Calculated properties

Task: estimate the r2SCAN meta-GGA result for an N vacancy near the interface of pseudomorphic Al0.25Ga0.75N on GaN(0001) (0.9 Å into the GaN from interface 2, the N face, (000-1), of GaN against Al0.25Ga0.75N, at a site bonded to 1 Al + 3 Ga, Fermi level at the VBM of GaN, against N2 molecules) (remark: one site in one model; not checked against measurements).
Answer: formation energy of the defect with charge q = +3 2.25 eV, formation energy of the defect with charge q = +2 2.29 eV, formation energy of the defect with charge q = +1 2.21 eV, formation energy of the defect with charge q = 0 4.73 eV and formation energy of the defect with charge q = -1 7.51 eV

Q: What does r2SCAN ΔSCF on r2SCAN+rVV10 geometries give for an S atom (bonded to H and C, and to Si of the surface) of intact adsorbed EtSH on dried a-SiO2 slab with a free OH coverage of 1.4 nm⁻² and strained Si exposed at the surface (adsorbed at an areal density of 0.69/nm²) (remark: not checked against measurements; one small patch, and a learned potential made the glass; the surface is metastable, as it has a lower form; at best metastable, as a reacted form is lower)?
A: The S 2p3/2 BE shift from S bonded to H and C in ethyl mercaptan vapor is 1.73 eV, the initial-state part of the S 2p3/2 shift (relative to S bonded to H and C in gaseous EtSH) is 2.82 eV and the final-state (screening) part of the S 2p3/2 shift (relative to S bonded to H and C in gaseous EtSH) is -1.09 eV.

Task: estimate the HSE06 ΔSCF result for an O atom (bonded to 1 Si at 1.61 Å and 1 Sb at 1.96 Å with an angle of 151°; bonded to the added Sb; 0.1 Å into the amorphous SiO2 from the Si0.75Ge0.25/SiO2 interface at the channel's lower face) at a Si dangling bond (backed by two Ge and one O) with Sb in place of the Si (charge 0; at the Si0.75Ge0.25/SiO2 interface at the channel's lower face) in a stack of HfO2/SiO2 on strained Si0.75Ge0.25(001) with the in-plane lattice constant of Si (remark: atoms' shifts narrowly missed their lab check; one small model of the interface; the alloy is an ordered stand-in).
Answer: O 1s XPS chemical shift from the mean line inside the amorphous SiO2 on the top face of the channel in the defect-free stack -2.04 eV

Task: estimate the DFT (PBEsol) result for an N vacancy in a stack of orthorhombic Hf0.5Zr0.5O2 between TiN(111) electrodes (within the electrode, d = 3.5 Å from interface 1, site with 6 Ti bonds, 6.3×10¹³ cm^-2) (remark: one site in one model; the oxide holds a little charge at the Fermi level; only its sign was checked against measurements).
Answer: electron barrier shift (positive for an increase in effective work function) 0.02 eV

Task: estimate the r2SCAN+rVV10//rev-vdW-DF2 result for CH3OH(a) → CH3O(a) + H(a) on the Mo(110) surface with a preadsorbed fluorine density of 7.1 atoms/nm² (slab cell with a surface area of 1.12 nm²) (remark: not checked against measurements).
Answer: ΔE of reaction with adsorbates at infinite separation -1.23 eV

Task: estimate the HSE06 on r2SCAN geometries result for an In atom (bonded to 5 O at 2.07 to 2.20 Å) in amorphous mixed oxide of indium, gallium and zinc in the atomic proportions 3:1:1 (defect-free quenched configuration #2) (remark: such values missed their lab check, which had only other elements; a learned potential made the glass).
Answer: nuclear quadrupole interaction constant C_Q(¹¹⁵In) 272 MHz

Q: What does B2GP-PLYP-D3(BJ)//ωB97X-D3(BJ) give for the gas-phase dissociative ionization e⁻ + ZrF3(NMe2) → ZrF3⁺ + NMe2 + 2 e⁻ (remark: not checked against measurements)?
A: The reaction threshold energy from thermochemistry at 0 K is 11.90 eV.

Q: What does HSE06 on r2SCAN geometries give for an O atom (bonded to 1 In, 1 Ga and 2 Zn; 3.11 Å from the defect) at interstitial H (charge -1; as H on metal; nearest metals Zn at 1.6 Å, Zn at 1.7 Å, In at 2.3 Å, Ga at 3.3 Å and Zn at 3.5 Å) in InGaZnO4 (amorphous, low density, 5.53 g/cm³) (remark: such values missed their lab check; a learned potential made the glass; usually not the lowest form at this charge)?
A: The electric quadrupole coupling constant C_Q of the O-17 nucleus is 2.55 MHz.

Q: What does rev-vdW-DF2 on r2SCAN+rVV10 geometries give for one calcium atom on free-standing graphene with a six-atom hole (one ring) whose 6 rim atoms are replaced by nitrogen (remark: the same calculation in r2SCAN+rVV10 missed its lab check)?
A: The maximum binding energy over all sites, relative to the free atom (positive = bound) is 7.04 eV and the ΔE at the most stable site, relative to an adatom on the defect-free sheet is -6.13 eV.

Q: What does r2SCAN-D4/SMD//B3LYP-D4 with no outer waters and a literature proton hydration energy give for the proton dissociation step [Ru(C6H5N3)(H2O)5]^3+ <=> [Ru(C6H5N3)(OH)(H2O)4]^2+ + H^+ in water (ligand, in any protonation state: benzotriazole) (remark: the same calculation in ωB97M-V/SMD missed its lab check; the method's mean absolute error on like measurements is 4.0 log units)?
A: The −log K_a at 25 °C is -8.7.

Task: estimate the r2SCAN+rVV10 on rev-vdW-DF2 geometries result for an ordered monolayer of the thiol C4H10S (R-SH → RS* + ½ H2, R = butyl) on unmodified tungsten (110) (1-molecule cell, 3.54 molecules/nm²) (remark: this kind of calculation missed its lab check; such changes were mostly too negative).
Answer: ΔΦ -1.86 eV

Q: What does B2GP-PLYP-D3(BJ)//ωB97X-D3(BJ) give for the gas-phase DI process e⁻ + Zn(OSiH3) → Zn + SiH3O⁺ + 2e⁻ accompanied by isomerization of the fragment ion (remark: not checked against measurements)?
A: The reaction threshold energy from thermochemistry at 0 K is 8.27 eV.

Q: What does HSE06 hybrid DFT give for a Si atom occupying a Hf lattice site (SiHf) in monoclinic hafnium oxide in P21/c (total magnetic moment 1 μB for q = +1 and 0 μB for q = 0) (remark: from an extrapolated curve; such values missed their lab check)?
A: The relaxation energy in charge state +1, from the equilibrium geometry of charge state 0 is 1.16 eV and the Huang–Rhys factor S for relaxation in charge state +1 from the geometry of charge state 0 is 35.

Task: estimate the ωB97X-D3(BJ) result for gaseous ZrCl4(SMe2) (name: tetrachloro(dimethyl sulfide)zirconium).
Answer: Hirshfeld charge q(Zr) 0.53 e, Hirshfeld net atomic charge on each chlorine -0.20 e and Hirshfeld charge on the dimethyl sulfide ligand 0.24 e

Q: What does r2SCAN+rVV10 give for single In atom on free-standing monolayer 1H-WSe2 with a V_WSe3 vacancy complex (one W and three neighbouring Se, cut from the upper face) (deposited from above, final relaxed position) (remark: this method missed its lab check)?
A: The Δz from the sheet mid-plane (positive upward) is 2.68 angstrom.

Q: What does r2SCAN-D4/SMD//B3LYP-D4 with no outer waters and a literature proton hydration energy give for the proton dissociation step [Ru(C2H3O2)(H2O)5]^2+ <=> [Ru(C2H3O2)(OH)(H2O)4]^+ + H^+ in water (ligand, in any protonation state: acetate) (remark: the same calculation in ωB97M-V/SMD missed its lab check; the method's mean absolute error on like measurements is 4.0 log units; a structure keeps a stray imaginary mode)?
A: The −log K_a at 25 °C is -3.6.

Task: estimate the RPBE on r2SCAN geometries result for Au on Ta's site in amorphous Ru50Ta50 (mean over sites) (remark: the same calculation in r2SCAN missed its lab check; a learned potential made the glass; only 2 sites gave a value; sites were chosen for an easy hop of the host's atom).
Answer: difference in vacancy-mediated diffusion activation energy from Ta self-diffusion, taken as barrier difference less vacancy binding energy -0.17 eV

Q: What does RPBE//r2SCAN+rVV10 give for the reaction MoO2Cl2 → MoO2Cl* + Cl* (dissociative adsorption) on uncovered Ti(0001) surface (in-plane supercell area 1.19 nm²) (remark: r2SCAN+rVV10 missed its lab check on barriers; a higher saddle may lie on the way; a lower path may exist; its electronic state is in doubt; other bonds change too; r2SCAN+rVV10's magnetism here may be an artefact; the saddle covers only a later part of the step)?
A: The activation barrier from the start of the path is 0.03 eV, the transition state energy with respect to the isolated reactants is -6.83 eV and the reverse activation barrier E_a(rev) is 0.27 eV.

Q: What does r2SCAN meta-GGA give for an O atom (bonded to 2 In and 2 Zn; 3.80 Å from the defect) at an O vacancy holding one H (charge +1; as H on metal; the missing O was bonded to 2 In and 1 Zn; nearest metals Zn at 1.9 Å, In at 1.9 Å, In at 2.1 Å, Zn at 3.4 Å and Zn at 3.5 Å) in amorphous InZnO_x (In/Zn = 1/1) (remark: such values missed their lab check; a learned potential made the glass)?
A: The electric quadrupole coupling constant C_Q of the O-17 nucleus is -2.37 MHz and the quadrupole asymmetry parameter η is 0.52.

Q: What does RPBE//rev-vdW-DF2 give for Ti(CH3)Cl3* → Ti(CH3)Cl2* + Cl* on C49 TiSi2(021) (Si-terminated, a < c < b setting) (remark: this method puts whole depositions too far uphill; the surface itself rearranges)?
A: The ΔE of reaction with adsorbates at infinite separation is -0.46 eV.

Q: What does B2GP-PLYP-D3(BJ)//ωB97X-D3(BJ) give for the gas-phase ion-pair formation e⁻ + SiMe2(SiH3) → SiMe(SiH3)⁺ + CH3⁻ + e⁻ (remark: not checked against measurements)?
A: The reaction threshold energy from thermochemistry at 0 K is 10.45 eV.

Task: estimate the ωB97M-V//ωB97X-D3(BJ) result for gaseous SiH2(NMe2) (name: (dimethylamido)dihydridosilicon) (remark: not checked against measurements).
Answer: vertical ionization energy 7.00 eV, adiabatic ionisation energy 6.20 eV, EA (vertical) 0.40 eV, electron affinity (adiabatic) 1.17 eV and VDE of the anion 1.96 eV

Q: What does optB88-vdW//rev-vdW-DF2 give for TiCpNCl2 adsorbed on N/Ti-terminated TiN(100) (remark: the same calculation in rev-vdW-DF2 missed its lab check)?
A: The formation energy w.r.t. Ti(s) + CH4(g) + HCl(g) + NH3(g) + H2(g) is -0.18 eV.

Task: estimate the HISS result for interstitial H in amorphous In-Ga oxide (In:Ga = 3:1) (mean over samples) (remark: a learned potential made the glass; the activation energy is too high, to judge by measurements).
Answer: long-range E_m from the lowest-energy site in the +1 charge state 1.36 eV

Q: What does r2SCAN+rVV10 give for a surface Si atom (bonded to H and 2 Si, and to Cl of the adsorbate; level with the adsorbate-free surface's top heavy atom) beside reacted InCl3 (inserted into a surface Si-Si bond) on hydrogen-passivated Si(100)-2×1 surface with a single H on every dimer atom (adsorbed at an areal density of 0.85/nm²) (remark: other products may be lower)?
A: The bonded Si–H distance is 1.49 angstrom, the silicon–silicon bond length is 2.34 angstrom and the Si–Cl(ads) bond length is 2.12 angstrom.

Task: estimate the r2SCAN meta-GGA result for the Fe–P complex (FeGa–PN) in wurtzite gallium nitride (charge +1, C3v symmetry, local vibrational mode: the 2nd highest of 2, 2-fold degenerate, in a phonon gap) (remark: its lab check passed, but had no case like this).
Answer: harmonic frequency 422 cm-1

Q: What does PBE0-D3(BJ) on r2SCAN+rVV10 geometries give for the reaction Si-CH3 + CH3OH → Si-OCH3 + CH4 of one molecule with one Si-CH3 bond in hydrogenated amorphous silicon carbonitride (SiCN:H) with 39% H (modelled as Si36N22C28H54) (at one 1.87 Å bond picked as typical, with the attacked Si bonded to 1 N and 3 C, and the leaving C to 3 H and 1 Si at angles of 111°, 111° and 112° to the bond) (remark: barely checked against measurements; the glass is a bond-switching model; probably about 0.2 eV too low, to judge by coupled cluster on molecules)?
A: The reaction barrier measured from the free molecule and the empty glass is 1.95 eV and the activation energy E_a from the lowest-energy pre-reaction state at the bond is 2.53 eV.

Task: estimate the rev-vdW-DF2//r2SCAN+rVV10 result for the removal of one surface atom as Ir(g) on Ir (111) surface, no adsorbates (0.76 nm² slab cell) (remark: not checked against measurements; an upper bound).
Answer: lowest removal energy found among the sites, with any ligands supplied by the surface 9.35 eV

Q: What does B3LYP-D4/C-PCM give for the second transition state in the aqueous cleavage of the Si-N bond of Si(OSi(OH)3)(OH)2-NHSiH3 (a cluster model of nitride with silica on it) by water (helped by H3PO4) (3 further explicit waters, etchant at 1 mol/L, associative path; at this point: Si-N breaks and H transfer)?
A: The distance between the central Si and the leaving N is 2.442 angstrom and the imag. freq. (abs. value) is 214 cm-1.

Q: What does rev-vdW-DF2 give for SiCl3I adsorbed on Si-terminated CoSi2(111) (remark: this method missed its lab check on binding energies)?
A: The harmonic ΔG_ads at 200 °C, 10 Pa is 0.80 eV, the harmonic ΔG_ads at 300 °C, 10 Pa is 1.05 eV and the harmonic ΔG_ads at 400 °C, 10 Pa is 1.30 eV.

Task: estimate the rev-vdW-DF2 on r2SCAN+rVV10 geometries result for the reaction Si-CH3 + HCl → Si-Cl + CH4 of one molecule with one Si-CH3 bond in OSG (SiCOH) with one methyl group per Si atom (modeled as Si22C22O33H66) (lowest value found among bonds of this type) (remark: the same calculation in r2SCAN+rVV10 missed its lab check on reaction energies; the glass is a bond-switching model).
Answer: energy change on reaction (starting from the free gas and the empty glass, by-product lost to the gas phase, negative if energetically favoured) -1.18 eV

Task: estimate the ωB97M-V/SMD//B3LYP-D4 result for the hydrolysis of the Si–H bond of Si(OH)2F-H in water (pure water, 3 explicit water molecules added, via the associative pathway) (remark: this method missed its lab check; the change with temperature is unreliable).
Answer: Gibbs free energy barrier at 80 °C (largest rise from the reactants or any preceding minimum) 95.2 kJ mol⁻¹, log10 of the Eyring rate constant per bond (s⁻¹) in pure water at 80 °C -1.2, Gibbs free energy barrier at 160 °C (largest rise from the reactants or any preceding minimum) 108.9 kJ mol⁻¹ and log10 of the Eyring rate constant per bond (s⁻¹) in pure water at 160 °C -0.2